| Compound | Symmetry | Method | Remark | Result | lab value |
|---|---|---|---|---|---|
| Zr2InN(0001)/CaF2(111) | - | r2SCAN+rVV10 | - | minimum interfacial distance 2.13 Å; dipole-induced potential shift at the interface 1.16 eV | - |
| SrCN2(01-12)/cubic SrZrO3(100) | - | r2SCAN+rVV10 | - | W_sep 1.39 J/m^2; minimum interfacial distance 2.29 Å; dipole-induced potential shift at the interface -0.120 eV | - |
| Ti2AlN(0001)/cubic ZnS(110) | - | r2SCAN+rVV10 | this method failed a lab check: work of separation | W_sep 2.91 J/m^2 | - |
| Sb2Te3(0001)/Ge2As2Te5(0001) junction | - | r2SCAN+rVV10 with HSE06 band edges | - | hole barrier from Sb2Te3 into Ge2As2Te5 0.00249 eV; electron barrier from Ge2As2Te5 into Sb2Te3 -0.238 eV | - |
| TiSb2(110)/monoclinic ZrO2(110) | - | r2SCAN+rVV10 | this method failed a lab check: work of separation | W_sep 0.963 J/m^2 | - |
| copper containing dissolved lanthanum | - | r2SCAN meta-GGA | - | γSF of the pure metal 51.1 mJ/m²; lattice volume expansion per solute atom 22.4 Å³ | - |
| amorphous Al0.8Ba0.2O0.85N0.37 on GaN | - | dielectric-dependent PBE0 | a learned potential made the glass | calculated Eg,ins 4.73 eV | - |
| In0.375Al0.5Ga0.125N/In0.0625Al0.9375N on GaN(0001) | - | HSE06 + SOC | - | electron barrier from In0.375Al0.5Ga0.125N into In0.0625Al0.9375N 1.53 eV; calculated energy gap of In0.0625Al0.9375N 4.72 eV | - |
| Zn2GaTaN4 | I-42m | r2SCAN meta-GGA | - | modulus of rigidity 73 GPa; Young's modulus 193 GPa | - |
| tetragonal intermetallic Er2MgIr3 (110) | P4/mmm, #123 | r2SCAN meta-GGA | - | vacuum work function 4.01 eV | - |
| Pnma YAlO3(100) on Fd-3m C(100) | - | r2SCAN+rVV10 with HSE06 band edges | - | hole barrier from YAlO3 into C -2.43 eV; electron barrier from C into YAlO3 -0.381 eV | - |
| HfB2(11-20)/Ba2ZnBi2(110) | - | r2SCAN+rVV10 | - | minimum interfacial distance 2.54 Å; dipole-induced potential shift at the interface 2.25 eV | - |
| cubic CdS(110)/InP(110) junction | - | r2SCAN+rVV10 with HSE06 band edges | - | hole barrier from CdS into InP -0.870 eV; electron barrier from InP into CdS -0.142 eV | the interface of CdS with InP: conduction band offset = 0.56 eV (InP's edge is the higher); the interface of InP with CdS: valence band offset = 0.77 eV (in size, (100) face, crystalline CdS on InP(100), photoemission) |
| rhombohedral Ta3C2 (tantalum carbide) | R-3m, #166 | r2SCAN meta-GGA | - | ρ_calc 14.81 g/cm³; formation energy with respect to competing phases 3 meV/atom; atomization energy per atom 8.53 eV/atom; DOS at EF 0.24 per eV per atom | - |
| film of TiSi2(010) (Cmcm) on LiF(100) | - | r2SCAN+rVV10 with HSE06 band edges | this method failed a lab check: a barrier's change between two metals on one substrate | n-type SBH 4.40 eV; p-type SBH 7.45 eV | - |
| LaY2BiTa2O12 | C2/c | r2SCAN meta-GGA | - | modulus of rigidity 57 GPa; Young's modulus 150 GPa | - |
| hexagonal Zr4W2GaB10 (zirconium tungsten gallium boride) | P-6m2, #187 | r2SCAN meta-GGA | - | modulus of rigidity 191 GPa; Young's modulus 454 GPa | - |
| I4/mmm In(001) on Pm-3m BaSnO3(100) | - | r2SCAN+rVV10 | - | minimum interfacial distance 2.30 Å; dipole-induced potential shift at the interface 0.175 eV | - |
| amorphous Ta0.9Zr0.1O2.45 on 4H-SiC | - | r2SCAN meta-GGA | a learned potential made the glass | density of the dielectric 6.54 g/cm³; ε∞ of the gate dielectric 3.88 | - |
| rhombohedral CaTi3N4 (calcium titanium nitride) | R-3m, #166 | r2SCAN meta-GGA | - | net magnetization 0.00 μB per atom | - |
| NaSbO3/BiGa0.25Sc0.75O3 on SrTiO3(001) | - | a dielectric-dependent hybrid + SOC | this method failed a lab check: barrier for electrons | electron barrier from NaSbO3 into BiGa0.25Sc0.75O3 1.86 eV | - |
| ZnGa2O4(110)/ZnTe(110) | - | r2SCAN+rVV10 | - | W_sep 0.913 J/m^2; minimum interfacial distance 1.97 Å; dipole-induced potential shift at the interface 0.0711 eV | - |
| Ca4Sb2O(001)/BeS(110) | - | r2SCAN+rVV10 | - | W_sep 0.375 J/m^2; minimum interfacial distance 2.74 Å; dipole-induced potential shift at the interface -0.614 eV | - |
| Zr9O10 | C2 | r2SCAN meta-GGA | - | cell volume per atom 12.5 Å³/atom | - |